The (100) surface of Rb4OBr2 in I4/mmm, no. 139 (8.1-Å-thick slab) was studied in PBEsol+D3, where its electron affinity χ equals 1.3 eV.
Within MACE-MPA-0 (machine-learned potential), Hf3ZrTi2S4Se8 in P1 (remark: doubtful: it includes the strain energy of another functional's geometry) is found to have a ΔEf of -1.3 eV per atom.
The (11-20) surface of BaRhBiO6 in P312, no. 149 (5.4-Å-thick slab) was studied in PBEsol+DMFT, where its maximum long-time d-shell magnetic moment in the paramagnetic phase equals 0.031 μB and its largest instantaneous d-shell moment m_inst equals 1.412 μB.
The Sb_Ge defect (site 1 of 2) in Y8Ge5Te in I-4, no. 82 (substitution level 1/10) was studied in PBEsol, where its ΔE_sub equals -0.3 eV.
Within r2SCAN, CaMg2Cu2 in Cmc21, no. 36 (remark: doubtful) is found to have a N(E) within ~0.2 eV of EF of 0.437 states/eV per atom.
The S_C defect (next to 2 Ge and 2 Si) in ordered Ge1.5Si3.5C in Cm, no. 8 (substitution level 1/6) was studied in LDA, where its N(E) within ~0.4 eV of EF equals 0.126 states/eV per atom.
The (001) surface of MnTiF6 in Fm-3m, no. 225 (15.8-Å-thick slab) was studied in r²SCAN+rVV10, where its max. atomic spin moment ms equals 4.375 μB.
Within PBEsol, the Re_Ru defect in Na4RuH6 in R-3c, no. 167 (substitution level 1/4) is found to have a ΔE_sub of 2.2 eV.
The As_Se defect in Cu2PdGeSe4 in I-42m, no. 121 (substitution level 1/16) was studied in HSE06 (remark: doubtful: the cells may differ in a second way, such as a distortion that only some of them made, so their differences needn't come from the stated change), where its ΔE_sub equals 0.6 eV.
Within PBEsol, YAgSSe in R-3m, no. 166 is found to have a theoretical direct band gap of 1.547 eV.
Ca2YAl9 in R-3m, no. 166 was studied in HISS (remark: doubtful), where its N(E) within ~0.4 eV of EF equals 0.319 states/eV per atom.
The Vac_Se^{×} defect in NbW3S6Se2 in P-6m2, no. 187 (36-atom simulation cell, with respect to the elemental phases) was studied in r²SCAN+rVV10, where its defect formation enthalpy ΔHf equals 2.2 eV.
The (010) surface of BeHgZnTe3 in Imm2, no. 44 (4.3-Å-thick slab) was studied in HSE06, where its ionization energy equals 5.4 eV.
Within PBEsol, the Vac_Ni^{×} defect (site 4 of 4) in Pd3Ni7 in C2/m, no. 12 (30-atom supercell) is found to have an average outward displacement of the defect's nearest neighbors of -0.020 Å and a largest displacement of a host atom of 0.111 Å.
Rb4IrO4 in C2/m, no. 12 was studied in PBEsol, where its ΘD (elastic) equals 201.9 K.
The (010) surface of ordered PbS0.25Se0.75 in C2/m, no. 12 (6.4-Å-thick slab) was studied in r2SCAN, where its mean nearest-neighbor separation equals 2.747 Å, its slab thickness d between the centres of the outermost atoms equals 4.393 Å and its minimum nearest-neighbour distance equals 2.539 Å.
CuPtCo2O4 in P2/m was studied in r2SCAN, where its mass density equals 9.114 g/cm³, its mean nearest-neighbor separation equals 1.905 Å, its average bond length from Pt to its 2 closest atoms equals 1.976 Å and its average bond length from Cu to its 2 closest atoms equals 1.918 Å.
Fe6Pt3PdNi2 in P4/mmm, no. 123 was studied in PET-OMat-S (machine-learned potential), where its bulk modulus B0 equals 76 GPa.
Within PBEsol, Pb4SnSe2Te3 in C2/m (remark: doubtful: it relaxed to a cell whose proportions differ from the given one's by over 8%) is found to have a harmonic average of the effective mass of holes over crystal directions of 0.081 m₀, a G_VRH of 28.55 GPa, an E_Hill of 71.53 GPa, a c11 of 84.68 GPa and a c12 of 22.67 GPa.
Within r2SCAN, the Ge_Ga defect (site 3 of 4) in ordered In0.2Ga0.8P0.8As0.2 in Imm2, no. 44 (substitution level 1/12) is found to have an a-axis lattice constant of 3.976 Å, a unit cell dimension b of 3.943 Å, a cell parameter along the c axis of 28.05 Å, a mean dopant-site bond length (CN = 4) of 2.457 Å and a relative change in volume per atom of 0.974 %.
When MgSe (Fm-3m) is measured, the refractive index is 2.44 (rock salt, at 589 nm). rock-salt MgSe in Fm-3m, no. 225 was studied in vdW-DF2, where its strong-absorption onset (α = 10 μm⁻¹) equals 3.184 eV, its reflectivity R(λ = 589 nm) equals 24.26 %, its optical constant n at 589 nm equals 2.941, its k (589 nm) equals 0.026, its optical constant n at 193 nm equals 2.603 and its k (193 nm) equals 1.924.
Within r²SCAN+SOC, Ca4Ag16Bi3Sb in P-43m, no. 215 (remark: doubtful) is found to have a N(E) within ~0.4 eV of EF of 0.332 states/eV per atom.
A (110)-cut slab of Au2Al (with a thickness of about 8 Å) was studied in HSE06 (remark: doubtful), where its workfunction equals 4.6 eV.
A 2D slab of ordered BiSbS1.5Te1.5 was studied in TASK, where its ionization energy equals 5.5 eV.